According to GGA-PBEsol, wurtzite BeSe has an electron effective mass of 0.39 m_e.
At the MACE-MPA-0 (machine-learned potential) level, Ag3InP2O8 (C2/m) (+3% biaxial strain in the (001) plane) shows a volume of 14 Å³/atom.
At the GGA-PBEsol level, Pd₃LaGe (Imma) shows an elastic Debye temperature of 223.5 K.
At the GGA-PBEsol level, VMo3 (Fm-3m) (remark: without LO-TO splitting) shows a highest zone-center phonon of 280 cm-1.